H-terminated Si(001)-(2×1), band of the scissor of GeH2 bonded to two Si (one mode per cell) at the reacting site before the step H* + H* → H2(g) (with both atoms from the first of two neighbouring top atoms that aren't dimerised (SiH-H and GeH-H); each site atom also has an outer H), simulation cell of 2.4 nm²
functional: r2SCAN+rVV10
remark: not checked against measurements
infrared band strength per cell for out-of-plane polarisation: 7.3 km/mol

the reaction AlH3* + CuI* → AlH3I* + Cu* on Al/Cu-terminated η2-CuAl(001) (axes b < c < a)
functional: RPBE//rev-vdW-DF2
activation energy relative to the separately adsorbed reactants: 0.88 eV

ZnMgSe₂ in P-4m2, rhenium substitutional on zinc (Re_{Zn}), atomically ordered alloy
functional: hybrid DFT (HSE06)
zero-phonon line (ZPL) for electron capture at q = +2: 2.11 eV
dFC (electron capture, initial charge state +2): 0.28 eV
mean phonon energy Eph for capture of an electron by the +2 charge state: 31 meV
lower-bound estimate of the Huang–Rhys parameter S for electron trapping in charge state +2: 8.9
classical NMP barrier (e⁻ capture, initial charge state +2): 3.04 eV
PL peak position for radiative electron capture by the +2 charge state: 1.84 eV

aqueous H₂O₂ oxidation of the Si-H bond of SiH₂(NH₂)-H, a model cluster for H-rich nitride or polysilazane, 3 more waters included explicitly, 1 mol dm⁻³ etchant, oxidation proceeds stepwise
functional: ωB97M-V/C-PCM//B3LYP-D4
remark: this method missed its lab check; probably overstates the barrier, as another protonated group would leave first; probably too high, as this functional overestimates saddles with a long O-O bond
Gibbs energy of activation at 25 °C taken as the largest increase from the reactants or any preceding minimum: 98.8 kJ/mol
log₁₀(k_TST/s⁻¹) per bond (25 °C, [etchant] = 1 M): -4.5

Si₂Cl₆(a) → SiCl₂SiCl₃(a) + Cl(a) on Si-terminated NbSi₂(10-12) predosed to a coverage of 5.2 Br atoms/nm², A = 1.53 nm²
functional: optB88-vdW//rev-vdW-DF2
remark: the same calculation in rev-vdW-DF2 missed its lab check on clean surfaces' barriers; DFT didn't follow the whole path; it binds differently on the clean surface
ΔETS relative to the clean surface (gas-phase reference for both): 0.56 eV

bilayer of boron phosphide on MoSSe (S-Mo-Se from the bottom) sliding from AbA Bc to AbA Ca stacking, site order bottom to top, uppercase = anion, coherently strained layers
functional: DFT (LDA)
remark: not checked against measurements
in-plane lattice constant: 3.181 Å

amorphous In-Ga oxide (In:Ga = 1:5), O atom (neighbours Ga at 1.86 Å (which has 5 O), Ga at 1.91 Å (4 O), Ga at 1.97 Å (6 O); 2.93 Å from the defect) at an O vacancy with one H 3.3 Å away (charge 0; as H on metal; the missing O was bonded to 3 Ga; the metals nearest to the vacant site are Ga at 1.4 Å, Ga at 1.8 Å, Ga at 2.2 Å, Ga at 3.2 Å and Ga at 3.6 Å)
functional: HSE06 on r2SCAN geometries
remark: a learned potential made the glass; this form is never the stable one in HSE06
integrated s spin density within the atom's PAW sphere: 0.005 electrons
atomic p spin population (PAW sphere): 0.064 electrons

non-crystalline InGaZnO₄, one Kr atom, at one cell's bottleneck, in a ring of 3 Ga, 2 In, 1 Zn and 6 O atoms, centred 0.95 Å from the nearest atom of the undisturbed glass, closest contact Kr to Zn 2.45 Å, at the transition state
functional: r2SCAN+rVV10
remark: a learned potential made the glass; bonds of the glass change; one of the path's saddles is unconfirmed, so the barrier may be too low; a lower path may be missing
highest harmonic frequency of the guest (host atoms fixed): 220 cm^-1
harmonic wavenumber ν̃ of the 2nd highest guest mode in a rigid glass matrix: 150 cm^-1

wurtzite aluminum nitride, technetium substitutional on aluminum (Tc_{Al}), charge +1, spin 1/2, about Cs symmetry, nucleus: Al with 4 N at 1.89 to 1.91 Å, 3.22 Å from the atom with the most spin
functional: PBEsol on HSE06 geometries
remark: the isotropic part lacks core polarization
²⁷Al Fermi contact coupling A_iso: 12.5 MHz
²⁷Al dipolar hyperfine coupling b (A∥ = a_iso + 2b): 1.98 MHz

gas-phase formation of SiH(OH)₃ and HCl from SiHCl(OH)₂ and H₂O by protonolysis
functional: CCSD(T)//ωB97X-D3(BJ)
remark: the same calculation in ωB97M-V missed its lab check on activation energies
enthalpy barrier at 298 K with respect to the free reactants on the singlet potential energy surface: 61.7 kJ/mol

purple gold (AuAl₂) in Fm-3m, zirconium substitutional on aluminum (Zr_{Al})
functional: PBEsol on r2SCAN geometries
remark: not checked against measurements
solution energy of Zr relative to bulk Zr and bulk Al: 0.68 eV

AlNi₂Lu₂ in Immm
functional: r2SCAN with spin–orbit coupling + Boltzmann transport
remark: the same calculation in r2SCAN missed its lab check
a-axis electron mean free path at 295 K, ρλ/ρph: 8.67 nm
electron mean free path in the b direction at 295 K, as the ρλ product over the electron-phonon resistivity: 6.22 nm
EMFP at 295 K, ∥ c (ρλ product / phonon-limited resistivity): 5.75 nm
a-axis electron mean free path at 295 K (current-weighted average): 9.25 nm
b-axis electron mean free path at 295 K (current-weighted average): 7.01 nm
current-weighted electron MFP along c at 295 K: 6.40 nm